{"compound": "monoclinic Bi1 Te4 Tl5", "space_group": "C2/m, #12", "method": "HSE06", "ΔHf [eV per atom]": -0.31}